DFT results

At the r2SCAN+rVV10//rev-vdW-DF2 level, the reaction Sc(N(CH3)2)3* → Sc(N(CH3)2)2* + N(CH3)2* on Sc/Si-terminated ScSi(010) (axes c < a < b) (remark: the same calculation in rev-vdW-DF2 missed its lab check) shows a barrier height from the adsorbed reactant to the transition state of 1.04 eV and an apparent activation energy relative to the gas-phase reactant of -3.03 eV.
According to DD-RSH-CAM, Rh incorporated on the Al sublattice (Rh_Al) in cubic ordered In0.25Al0.75P in P-43m (ordered alloy) has a nearest-neighbor Rh-P distance (charge state +2) of 2.26 Å, a Rh displacement from the ideal lattice site, charge state +2 of 0.01 Å, a nearest-neighbor Rh-P distance (charge state +1) of 2.30 Å, a Rh displacement from the ideal lattice site, charge state +1 of 0.02 Å, a nearest-neighbor Rh-P distance (charge state 0) of 2.31 Å and a Rh displacement from the ideal lattice site, charge state 0 of 0.11 Å.
According to transition-state theory on rev-vdW-DF2//r2SCAN+rVV10, the reaction O-VOCl2* + H2O → O-VCl2(OH)2* (addition across a double bond; following O-H* + VOCl3 → O-VOCl2* + HCl; the grafted V is bonded to one O of the surface) on hydroxylated α-cristobalite SiO2(101) with 4.9 single silanols per nm² (surface cell area 1.63 nm²) (remark: not checked against measurements) has a decadic logarithm of the rate per available site in 1/s, from the gas phase over the barrier, at 1 Torr and 100 °C of -4.0, a decadic logarithm of the rate per available site in 1/s, from the gas phase over the barrier, at 1 Torr and 200 °C of -3.1, a decadic logarithm of the rate per available site in 1/s, from the gas phase over the barrier, at 1 Torr and 300 °C of -2.5, a decadic logarithm of the rate per available site in 1/s, from the gas phase over the barrier, at 1 Torr and 400 °C of -2.0, a base-10 logarithm of the rate constant (s⁻¹) at 100 °C, with the adsorbed state as the initial state of -1.7 and a base-10 logarithm of the rate constant (s⁻¹) at 200 °C, with the adsorbed state as the initial state of 1.0.
According to harmonic transition-state theory on optB88-vdW//rev-vdW-DF2, the reaction Rh(Me-amd)(CO)2* → Rh(CO)2* + Me-amd* on Rh(111) (Me-amd: N,N'-dimethylacetamidinate) (remark: the same calculation in rev-vdW-DF2 missed its lab check on barriers; a ligand is bound by another atom than usual) has a 200 °C forward rate constant, log10(k/s⁻¹) of 9.8, a 300 °C forward rate constant, log10(k/s⁻¹) of 10.2, a 400 °C forward rate constant, log10(k/s⁻¹) of 10.6 and a log10 of the reverse reaction rate per site in s⁻¹ at unit coverages and 300 °C of 9.3.
According to HSE, C on O's site in rutile SnO2 in P42/mnm (net spin 1 μB at charge +3 and 0 μB at charge +2) (remark: it has rearranged away from the named sites; the same atoms are lower as another defect) has a triple donor level (2+/3+) above E_v of 2.08 eV and a triple donor level (2+/3+) below E_c of 0.78 eV.
At the r²SCAN level, N on O's site with added F near the interface of amorphous SiO2 on amorphous InGaZnO4 (6.5 Å into the amorphous InGaZnO4 from interface 1) (remark: one site in one model; includes a wider rearrangement of the stack; a lower state of another sort isn't counted; an unsure charge correction; not checked against measurements) shows a F dissociation energy to interstitial F 5.1 Å into a-InGaZnO4, E_F at the VBM of a-InGaZnO4 of 0.86 eV and a binding energy of F relative to interstitial F at 5.1 Å into the amorphous InGaZnO4, positive for bound, E_F at the a-InGaZnO4 midgap of 0.86 eV.
At the HSE06-D3(BJ)//r2SCAN+rVV10 level, the etch step (*Ge)(*GeH)2GeH + NF2(g) → (*Ge)(*GeH)2Ge• + NHF2(g) (NF2• taking H) on Ge(110):H (1 H per top Ge) (1.36 nm² supercell) (remark: its k-points omit Γ, so the gap may be too wide) shows a calculated thin-slab bandgap (before the etch step, surface states included) of 2.47 eV, a highest occupied orbital energy of the initial slab on the absolute vacuum scale of -5.15 eV, a slab LUMO energy vs. vacuum before the reaction step of -2.68 eV, a calculated transition-state bandgap of the thin slab with surface states of 1.21 eV, a calculated HOMO–LUMO gap of the thin slab after the step (including surface states, any gaseous product removed) of 1.15 eV and a slab HOMO energy vs. vacuum after reaction, with any gas-phase product removed of -5.03 eV.
According to r²SCAN, Ir migration by the interstitial mechanism in TaC in Fm-3m (remark: not checked against measurements) has a migration barrier in all three dimensions of 1.80 eV, a solution energy at the highest saddle point, relative to bulk Ir of 10.99 eV, a true interstitial energy above the ground-state configuration on a host lattice site of 0.24 eV and an E_m for the direct interstitial mechanism, solute never residing on a host site of 1.55 eV.